With r²SCAN, we obtain for a Zn atom (bonded to 5 O; to 4 O without the defect; 2.65 Å from the defect) at interstitial H (charge -1; as a hydroxyl; nearest metals In at 2.3 Å, In at 2.5 Å, Zn at 2.5 Å, Zn at 2.6 Å and Zn at 2.7 Å) in amorphous InGaZnO_x (In/Ga/Zn molar ratio 2/1/3) (remark: not checked against measurements; a learned potential made the glass; metals trap two of the electrons, and in HSE06 such forms are almost never as stable as charge +1; without the cell's charged background, about 0.2 eV higher per unit of positive charge; with the core hole its sign may differ) an initial-state Zn 1s binding-energy shift (relative to its element's mean in the defect-free film) of -0.62 eV and an initial-state Zn 1s binding-energy shift (relative to the same atom without the defect) of -0.16 eV.

Calculations on a Zn atom (bonded to 4 O; to 5 O without the defect; 2.87 Å from the defect) at an O vacancy with one H 2.9 Å away (charge -1; as H on metal; the missing O was bonded to 1 In and 3 Zn; the metals nearest to the vacant site are Zn at 1.5 Å, Zn at 1.6 Å, Zn at 1.9 Å, In at 2.7 Å and In at 2.9 Å) in amorphous In-Zn oxide (In:Zn = 1:2) with r²SCAN (remark: not checked against measurements; a learned potential made the glass; metals trap two of the electrons, and in HSE06 such forms are almost never as stable as charge +1; without the cell's charged background, about 0.2 eV higher per unit of positive charge; with the core hole its sign may differ) yield an initial-state Zn 1s binding-energy shift (relative to its element's mean in the defect-free film) of 0.07 eV and an initial-state Zn 1s binding-energy shift (relative to the same atom without the defect) of 0.10 eV.

Calculations on a Zn atom (bonded to 5 O; 3.71 Å from the defect) at an O vacancy with one H 3.8 Å away (charge -1; as H on metal; the missing O was bonded to 2 Ga and 1 Zn; the metals nearest to the vacant site are Zn at 1.7 Å, Ga at 1.8 Å, Zn at 2.1 Å, Zn at 2.4 Å and Zn at 2.8 Å) in amorphous Ga-Zn oxide (Ga:Zn = 1:2) with r²SCAN (remark: not checked against measurements; a learned potential made the glass; metals trap two of the electrons, and in HSE06 such forms are almost never as stable as charge +1; without the cell's charged background, about 0.2 eV higher per unit of positive charge; with the core hole its sign may differ) yield an initial-state Zn 1s binding-energy shift (relative to its element's mean in the defect-free film) of 0.56 eV and an initial-state Zn 1s binding-energy shift (relative to the same atom without the defect) of 0.24 eV.

With r²SCAN, we obtain for a Zn atom (bonded to 4 O; 3.50 Å from the defect) at an O vacancy (charge 0; the missing O was bonded to 1 In and 2 Zn; nearest metals In at 1.2 Å, Zn at 1.8 Å, Zn at 1.8 Å, In at 3.4 Å and Zn at 3.5 Å) in amorphous In-Zn-O with In:Zn = 1:1 (remark: not checked against measurements; a learned potential made the glass; with the core hole its sign may differ) an initial-state Zn 1s binding-energy shift (relative to its element's mean in the defect-free film) of -0.13 eV and an initial-state Zn 1s binding-energy shift (relative to the same atom without the defect) of -0.31 eV.

Calculations on a Zn atom (bonded to 4 O and 1 H; to 5 O without the defect; 1.75 Å from the defect) at an O vacancy with one H 2.6 Å away (charge -1; as H on metal; the missing O was bonded to 1 In, 1 Ga and 1 Zn; the metals nearest to the vacant site are In at 1.5 Å, Ga at 1.6 Å, Ga at 2.6 Å, Ga at 3.5 Å and Ga at 3.6 Å) in glassy InGaZnO₄ with r²SCAN (remark: not checked against measurements; a learned potential made the glass; the structure isn't a minimum in HSE06; metals trap two of the electrons, and in HSE06 such forms are almost never as stable as charge +1; without the cell's charged background, about 0.2 eV higher per unit of positive charge; with the core hole its sign may differ) yield an initial-state Zn 1s binding-energy shift (relative to its element's mean in the defect-free film) of 0.39 eV and an initial-state Zn 1s binding-energy shift (relative to the same atom without the defect) of 0.27 eV.

Calculations on a Zn atom (bonded to 4 O; to 5 O without the defect; 3.06 Å from the defect) at two interstitial H from a split H2 (charge 0; as one H on metal and a hydroxyl; the metals nearest to either H are Zn at 1.7 Å, In at 2.1 Å, In at 2.6 Å, In at 2.8 Å and In at 2.9 Å) in amorphous In-Zn oxide (In:Zn = 2:1) with r²SCAN (remark: not checked against measurements; a learned potential made the glass; with the core hole its sign may differ) yield an initial-state Zn 1s binding-energy shift (relative to its element's mean in the defect-free film) of 0.04 eV and an initial-state Zn 1s binding-energy shift (relative to the same atom without the defect) of 0.15 eV.

Calculations on a Zn atom (neighbours O at 1.96, 1.99 and 2.04 Å; H at 1.67 Å; nearest metal Zn at 2.83 Å; 1.67 Å from the defect) at an O vacancy holding two H (charge 0; as two H on metals; the missing O was bonded to 4 Zn; nearest metals Zn at 1.7 Å, Zn at 2.0 Å, Zn at 2.5 Å, Zn at 3.1 Å and Zn at 3.4 Å) in amorphous In-Zn oxide (In:Zn = 1:3) with r²SCAN (remark: not checked against measurements; a learned potential made the glass; includes a lasting rearrangement of the glass; with the core hole its sign may differ) yield an initial-state Zn 1s binding-energy shift (relative to its element's mean in the defect-free film) of 0.82 eV and an initial-state Zn 1s binding-energy shift (relative to the same atom without the defect) of 0.72 eV.

With r²SCAN, we obtain for a Zn atom (bonded to 4 O; to 5 O without the defect; 3.89 Å from the defect) at interstitial H (charge -1; as a hydroxyl; nearest metals In at 2.6 Å, In at 2.6 Å, In at 2.6 Å, Ga at 2.7 Å and Zn at 2.9 Å) in amorphous InGaZnO_x (In/Ga/Zn molar ratio 5/1/6) (remark: not checked against measurements; a learned potential made the glass; it may ionize in a larger cell; metals trap two of the electrons, and in HSE06 such forms are almost never as stable as charge +1; includes a lasting rearrangement of the glass; without the cell's charged background, about 0.2 eV higher per unit of positive charge; with the core hole its sign may differ) an initial-state Zn 1s binding-energy shift (relative to its element's mean in the defect-free film) of 0.19 eV and an initial-state Zn 1s binding-energy shift (relative to the same atom without the defect) of 0.21 eV.

With r²SCAN, we obtain for a Zn atom (bonded to 4 O; 3.63 Å from the defect) at an O vacancy (charge +2; the missing O was bonded to 1 Ga and 2 Zn; nearest metals Zn at 2.0 Å, Zn at 2.7 Å, Ga at 2.7 Å, Zn at 2.8 Å and Zn at 3.0 Å) in amorphous Ga-Zn-O with Ga:Zn = 1:5 (remark: not checked against measurements; a learned potential made the glass; includes a lasting rearrangement of the glass; without the cell's charged background, about 0.2 eV higher per unit of positive charge; with the core hole its sign may differ) an initial-state Zn 1s binding-energy shift (relative to its element's mean in the defect-free film) of 0.18 eV and an initial-state Zn 1s binding-energy shift (relative to the same atom without the defect) of 0.04 eV.

With r²SCAN, we obtain for a Zn atom (bonded to 4 O; 3.84 Å from the defect) at an O vacancy (charge 0; the missing O was bonded to 1 In, 1 Ga and 2 Zn; nearest metals In at 1.6 Å, Ga at 1.9 Å, Zn at 2.1 Å, Zn at 2.1 Å and Zn at 3.5 Å) in amorphous In-Ga-Zn oxide (In:Ga:Zn = 1:3:6) (remark: not checked against measurements; a learned potential made the glass; with the core hole its sign may differ) an initial-state Zn 1s binding-energy shift (relative to its element's mean in the defect-free film) of -0.18 eV and an initial-state Zn 1s binding-energy shift (relative to the same atom without the defect) of -0.08 eV.

With r²SCAN, we obtain for a Zn atom (bonded to 4 O; 3.14 Å from the defect) at an O vacancy (charge +2; the missing O was bonded to 1 Ga and 2 Zn; nearest metals Zn at 2.4 Å, Zn at 2.5 Å, Ga at 3.0 Å, Zn at 3.1 Å and Ga at 3.3 Å) in amorphous In-Ga-Zn oxide (In:Ga:Zn = 1:1:2) (remark: not checked against measurements; a learned potential made the glass; without the cell's charged background, about 0.2 eV higher per unit of positive charge; with the core hole its sign may differ) an initial-state Zn 1s binding-energy shift (relative to its element's mean in the defect-free film) of -0.15 eV and an initial-state Zn 1s binding-energy shift (relative to the same atom without the defect) of -0.10 eV.

Calculations on a Zn atom (with a share of the trapped electrons; neighbours O at 1.95, 2.04 and 2.34 Å; nearest metal Ga at 2.41 Å; 2.73 Å from the defect) at interstitial H (charge -1; as a hydroxyl; nearest metals Zn at 2.2 Å, Ga at 2.5 Å, Zn at 2.5 Å, Zn at 2.7 Å and Ga at 3.0 Å) in amorphous Ga-Zn-O with Ga:Zn = 1:1 with r²SCAN (remark: not checked against measurements; a learned potential made the glass; metals trap two of the electrons; without the cell's charged background, about 0.2 eV higher per unit of positive charge; with the core hole its sign may differ) yield an initial-state Zn 1s binding-energy shift (relative to its element's mean in the defect-free film) of 0.28 eV and an initial-state Zn 1s binding-energy shift (relative to the same atom without the defect) of 0.22 eV.

With r²SCAN, we obtain for a Zn atom (bonded to 4 O; 2.86 Å from the defect) at an O vacancy (charge +2; the missing O was bonded to 2 In and 2 Zn; nearest metals In at 2.1 Å, Zn at 2.4 Å, In at 2.5 Å, Zn at 2.7 Å and Zn at 2.9 Å) in amorphous InGaZnO_x (In/Ga/Zn molar ratio 5/1/3) (remark: not checked against measurements; a learned potential made the glass; includes a lasting rearrangement of the glass; without the cell's charged background, about 0.2 eV higher per unit of positive charge; with the core hole its sign may differ) an initial-state Zn 1s binding-energy shift (relative to its element's mean in the defect-free film) of -0.16 eV and an initial-state Zn 1s binding-energy shift (relative to the same atom without the defect) of -0.11 eV.